Calculated properties

formula, system, functional, electron work function [eV]
Mn2AlSi, "(100)-oriented slab, about 8 Å thick (on the ordered crystal's own axes), with In for the outermost Al", r²SCAN, 4.29